Simulation summary

Crystal & Theory & Remark & Result \\
\hline
interstitial molecular O$_2$ in amorphous gallium zinc oxide (Ga:Zn = 5:1) & HISS & a learned potential made the glass; not checked against measurements; it may sooner change its charge at most sites; a lower hop is often missed; one hop doesn't show how mobile it is & O$_2$ migration barrier standard deviation (lowest single hop per site, over sites next to voids, defect charge 0) 1.07 eV \\
N$_2$_i molecule in a-In-Ga-Zn-O at an In:Ga:Zn atomic ratio of 5:1:3 & r2SCAN & a learned potential made the glass; not checked against measurements; a lower hop is often missed; one hop doesn't show how mobile it is & N$_2$ migration barrier standard deviation (lowest single hop per site, over sites next to voids, defect charge 0) 0.78 eV \\
N$_2$_i molecule in a-In-Ga-Zn-O at an In:Ga:Zn atomic ratio of 2:2:1 & HSE06 & a learned potential made the glass; not checked against measurements; a lower hop is often missed; one hop doesn't show how mobile it is; the sites that gave a value needn't be typical & N$_2$ migration barrier standard deviation (lowest single hop per site, over sites next to voids, defect charge 0) 0.54 eV \\
interstitial molecular N$_2$ in amorphous indium zinc oxide (In:Zn = 5:1) & HSE06 (relaxed in HSE06) & a learned potential made the glass; not checked against measurements; a lower hop is often missed; one hop doesn't show how mobile it is & N$_2$ migration barrier standard deviation (lowest single hop per site, over sites next to voids, defect charge 0) 0.83 eV \\